{"formula": "amorphous SiO2 with 4.1 OH per nm²", "case": "etch step (*O)3Si(OH) + HF(g) + HF(g) → (*O)2SiF(OH) + *OH + HF(g) (HF breaking the Si-O back bond, with a second HF as the proton's relay), at a site where one Si atom starts bonded to O at 1.60, O at 1.63, O at 1.64, O at 1.64 Å, 1.45 nm² cell", "xc": "rev-vdW-DF2//r²SCAN+rVV10", "remark": "r2SCAN+rVV10 missed its lab check on barriers; one patch of a glass that a learned potential made; one site of one small amorphous model; the surface is metastable, as it has a lower form", "activation energy from the adsorbed state [eV]": 0.96, "apparent activation barrier relative to the separated reactants [eV]": 0.04, "transition-state energy relative to the adsorbed products [eV]": 1.16}
{"formula": "otherwise bare Si(001)-(2×1)", "case": "reaction AsH* → As* + H* (decomposition of an adsorbed fragment; the group's H moves to a surface Si atom that is two bonds from its site) bridging the two atoms of one dimer (Si and Si), 2.36 nm² cell", "xc": "rev-vdW-DF2//r²SCAN+rVV10", "remark": "r2SCAN+rVV10 missed its lab check on barriers; a spin crossing wasn't calculated; the path was followed in a higher electronic state", "energy barrier [eV]": 0.70}